Ta2Mn3Ru [P63/mmc]
functional: r²SCAN
d ln μ/d ln V of the magnetic moment μ: 2.22
hydrostatic bulk modulus: 176 GPa

Cs2CeU2Se6 [C2/m]
functional: r²SCAN+rVV10
magnetic moment: 0.55 μB per atom

La6Mg23Ru [Fm-3m]
functional: r²SCAN
mean atomic volume: 26.1 A^3/atom

K2Ca(SeO3)2 [R-3m]
functional: r²SCAN shifted to the HSE06 gap
long-wavelength index of refraction: 1.72
electronic contribution to the dielectric constant: 2.96
refractive index at 589 nm: 1.75
long-wavelength Δn: 0.145
birefringence value (Δn) at λ = 589 nm: 0.156
V-number: 42